DFT results

Al1 Ca1 Sn1 [P6_3/mmc, #194] by r2SCAN meta-GGA -> Fermi-level DOS including spin-orbit effects 0.11 per eV per atom